DFT results

compound & space group & case & functional & remark & result \\
\hline
monoclinic ZrO$_{2}$ & - & pair made of F substituting for O and Ge substituting for Zr, charge +1, on the O site with 3 Zr at 2.05 to 2.16 Å & r²SCAN & - & Bader effective charge of an individual O atom at a distance of 4.3 Å from the defect center -1.36 e \\
gas-phase reaction Sn(OtBu)2 → Sn(OH)(OtBu) + Me2C=CH2 & - & - & PBE0-D3(BJ) & not checked against measurements & ΔH‡_298K for a single step 233.2 kJ/mol; entropy of activation at 298 K and 1 bar (one step) 6 J/(mol K) \\
a-In-Zn-O (cation ratio In:Zn = 1:2) & - & Zn atom (bonded to 5 O at 1.99 to 2.21 Å), defect-free, quenched sample 2 & r²SCAN & such values missed their lab check; a learned potential made the glass & electric quadrupole interaction constant C_Q(⁶⁷Zn) 11.8 MHz; asymmetry parameter η of the electric field gradient tensor 0.76 \\
free-standing Hf$_{0.5}$Zr$_{0.5}$O$_{2}$ slab (parent phase: non-polar orthorhombic Pbcn, orientation: (001), cation layers: 6) & - & indexed on a 5.0 × 5.7 × 5.2 Å cell, Hf and Zr in alternate planes, bare & r2SCAN+rVV10 & not checked against measurements & avg. bond length of surface O (CN = 2) 1.97 Å; mean net Bader charge of surface O coordinated to 2 metal atoms -1.26 e; avg. bond length of surface O (CN = 3) 2.15 Å; mean net Bader charge of surface O coordinated to 3 metal atoms -1.37 e \\
vacancy-compensated Sc-doped Pca2₁ ZrO$_{2}$, Sc on 6.25% of cation sites and vacancies on 1.56% of O sites & - & (111) film at +3% biaxial strain, one quasi-random Zr30Sc2O63 cell, lowest unconstrained path found for polarization reversal in 32 formula units & PBEsol & not checked against measurements; the polar phase is strongly distorted; its saddle is one of uniform reversal & energy barrier for polarization reversal 12.5 meV per formula unit \\
Ni(CH$_{2}$CHCH$_{2}$)* ⟶ Ni* + CH$_{2}$CHCH$_{2}$* dissociation on the mixed Al/Ni-terminated (110) facet of NiAl & - & - & harmonic transition-state theory on rev-vdW-DF2 & this method missed its lab check on barriers & log10(k$_{f}$/s⁻¹) at 200 °C -1.2; log10(k$_{f}$/s⁻¹) at 300 °C 1.1; log10(k$_{f}$/s⁻¹) at 400 °C 2.6; log10 k$_{b}$ (s⁻¹ per site, unit coverages) at 300 °C 9.1 \\
the Cu vacancy on fcc Cu(210) & - & ideal cut & r²SCAN & not checked against measurements; this ideal face wouldn't be stable in equilibrium & energy of formation relative to the bulk 0.06 eV \\
Ta5 cluster on Mo(110) & - & lowest heaped or upright form & r2SCAN+rVV10 & - & closest Ta···Ta contact within the cluster 2.48 Å; d$_{min}$ to surface Mo 2.44 Å; Q$_{Bader}$ of the cluster 0.87 e; μ$_{spin}$(cluster), Hirshfeld 0.0 Bohr magnetons; adhesion energy of the cluster to the support, without cluster relaxation energy (positive = attractive) 19.96 eV \\
amorphous In-Ga-Zn oxide (In:Ga:Zn = 5:1:3) & - & O atom (neighbours Ga at 1.84 Å (which has 4 O), Zn at 2.00 Å (4 O), In at 2.20 Å (6 O), In at 2.44 Å (6 O)), defect-free, quenched sample 2, 1 eV broadening, energy scale calibrated to ZnO's measured peak & LAK with a full core hole on r2SCAN geometries & not checked against measurements; a learned potential made the glass & O K-edge absorption intensity at the top of peak 1 of 3 (as a cross section) 1.11 Mb; peak absorption cross section at the oxygen K edge (2nd peak out of 3) 0.88 Mb; O K-edge XAS peak height (absolute cross section, 3rd of 3 peaks) 0.32 Mb \\
amorphous oxide with a metal composition of In:Ga:Zn = 5:1:6 & - & Zn atom (bonded to 4 O; to 5 O without the defect; 3.53 Å from the defect) at interstitial H (charge -1; as a hydroxyl; nearest metals In at 2.6 Å, Zn at 2.6 Å, In at 2.7 Å, Zn at 2.7 Å and In at 2.8 Å) & r²SCAN & not checked against measurements; a learned potential made the glass; the structure isn't a minimum in HSE06; it may ionize in a larger cell; metals trap two of the electrons, and in HSE06 such forms are almost never as stable as charge +1; without the cell's charged background, about 0.2 eV higher per unit of positive charge; with the core hole its sign may differ & initial-state Zn 1s binding energy relative to the average for zinc in the defect-free film 0.18 eV; defect-induced initial-state shift in the Zn 1s binding energy of the same atom 0.28 eV \\
CsCl-type RuAl & - & vanadium substituting for Al & r²SCAN & not checked against measurements & one third of the trace of the isotropic elastic dipole tensor, Tr(P)/3 (positive if the defect expands the lattice) -0.2 eV \\
adsorbate-free Si(100) with buckled Si-Si dimers in a p(2×2) arrangement & - & O atom (bonded to C, and to Si of the surface; O-C 1.31 Å, O-surface Si 1.83 Å) of intact adsorbed Mo(CO)6, coverage 0.85 per nm² & r2SCAN ΔSCF on r2SCAN+rVV10 geometries & not checked against measurements; at best metastable, as a reacted form is lower & initial-state part of the O 1s shift (relative to O bonded to C in gaseous hexacarbonylmolybdenum) -0.27 eV \\
excess Ru atom in non-crystalline Ru$_{80}$P$_{20}$ & - & relaxed from the largest voids, mean over sites & r²SCAN & this method missed its lab check; a learned potential made the glass; single hops understate the barrier to diffusion & min E$_{m}$ (single hop) 1.35 eV \\
reaction Al(EtCp)Cl* → AlCl* + (EtCp)* on Al/Co-terminated CoAl(110) & - & - & r2SCAN+rVV10//rev-vdW-DF2 & this method puts whole depositions too far uphill; the slab's lower magnetic state isn't used & reaction energy at infinite separation of the adsorbed species 0.25 eV \\
ordered inverse spinel Zn$_{2}$SnO$_{4}$ & P4$_{1}$22 & Bi substituting for Zn, on the 4c site with 4 O neighbours at a mean 1.99 Å & HSE06 & a further charge may be stable & lower limit of the stable charge states 0.00 e \\
the aqueous cleavage of the Si-As bond of Si(OH)3-AsH2 (a cluster model of arsenic-doped silicon) by water & - & 3 further explicit waters, in pure water, associative path & ωB97M-V/SMD//B3LYP-D4 & this method missed its lab check & activation free energy at 25 °C (largest rise from the reactants or any earlier minimum) 72.9 kJ/mol; common logarithm of the transition-state theory (TST) rate per bond per second in pure water at 25 °C 0.0 \\